Task: estimate the r2SCAN+rVV10//rev-vdW-DF2 result for solid Ti(C5Me5)(C3H3N2)3 (C3H3N2 has SMILES c1cn[n-]c1) (C2/c molecular crystal with 4 formula units in the primitive unit cell) (remark: the same calculation in rev-vdW-DF2 missed its lab check on differences between like compounds).
Answer: static sublimation energy (no vibrations) 151.3 kJ/mol and sublimation enthalpy at 298 K (estimated as the static energy minus 2RT) 146.3 kJ/mol

Task: estimate the r2SCAN+rVV10 result for the reaction SiH3CH3(g) → SiH2CH3* + H* (dissociative adsorption; SiH2CH3 goes to the Ge atom and H to the Si atom) at the two atoms of one dimer (bare Si and bare Ge) on otherwise H-covered Si(001)-2×1 (2.36 nm² cell).
Answer: zero-point correction to the activation barrier (from the adsorbed state) -0.02 eV, zero-point correction to the transition-state energy (relative to the separated reactants) 0.01 eV, zero-point correction to the adsorption energy before reaction 0.03 eV and zero-point correction to the reaction energy (from the separated reactants to the product) 0.04 eV

Task: estimate the r2SCAN with a full core hole result for an O atom (neighbours Ga at 1.86 Å (which has 5 O), Zn at 2.13 Å (5 O), In at 2.23 Å (6 O), In at 2.34 Å (6 O)) in non-crystalline InGaZnO₄ (quenched structure 6, no defects, broadening of 1 eV, energy axis shifted so the ZnO peak matches experiment) (remark: such values missed their lab check; a learned potential made the glass).
Answer: onset of the O K-edge absorption (where the cross-section reaches 0.25 Mb) 532.03 eV, centroid of the O K-edge absorption (over 528 to 548 eV) 538.55 eV, peak energy of the O K-edge absorption (1st of 3 peaks) 534.2 eV, peak energy of the O K-edge absorption (2nd of 3 peaks) 540.3 eV and peak energy of the O K-edge absorption (3rd of 3 peaks) 544.7 eV

Task: estimate the harmonic transition-state theory on optB88-vdW//rev-vdW-DF2 result for the reaction CHCHO* → HCO* + CH* on Ru(10-11) (remark: the same calculation in rev-vdW-DF2 missed its lab check on barriers).
Answer: log10 of the forward rate constant in s⁻¹ (200 °C) 6.2, log10 of the forward rate constant in s⁻¹ (300 °C) 7.5, log10 of the forward rate constant in s⁻¹ (400 °C) 8.4 and log10 of the backward rate constant in s⁻¹ (300 °C, per site at unit coverages) -0.2

Task: estimate the r2SCAN+rVV10 on rescaled rev-vdW-DF2 geometries result for O_Ti defect at a depth of 4.5 Å in Si-terminated C49-TiSi₂(021) (axes a < c < b, O relaxes off the site) (remark: the same calculation in rev-vdW-DF2 missed its lab check on pure metals; the real surface would probably be partly covered by its own adatoms).
Answer: substitution energy (O taken from gaseous H2O minus H2, Ti returned to solid Ti) 3.60 eV

Q: What does optB88-vdW//r2SCAN+rVV10 give for the reaction [C6H6N]* + HfCp(NMe2)3 → NMe2* + [C6H6N]Hf(C5H5)(NMe2)2 (HfCp(NMe2)3 = (cyclopentadienyl)tris(dimethylamido)hafnium) at a full inhibitor layer of aniline (bound by aniline → C6H6N* + ½ H2; 5.4 per nm²), less one molecule per cell, on clean (111) surface of copper (simulation cell cross-section 1.48 nm²) (remark: not checked against measurements; a surface atom is drawn up, over an unknown barrier)?
A: The reaction energy (from the separated reactants to the adsorbed products) is 0.10 eV and the reaction energy (from the separated reactants to the separated products) is 1.17 eV.

Task: estimate the rev-vdW-DF2 result for N on Se's site beside N on Se's site in the same plane in free-standing monolayer 2H-WSe2 (remark: not checked against measurements).
Answer: binding energy (positive if they attract) (between neutral defects) 0.29 eV

Task: estimate the RPBE//rev-vdW-DF2 result for an adsorbate layer of NO on RuAl(100) with Al termination (cell cross-section 1.07 nm^2) (remark: not checked against measurements; at best metastable in rev-vdW-DF2).
Answer: mean adsorption energy per adsorbate (negative if bound) (3.7 per nm²) -2.39 eV, mean adsorption energy per adsorbate (negative if bound) (7.4 per nm²) -2.16 eV and mean adsorption energy per adsorbate (negative if bound) (8.4 per nm²) -2.11 eV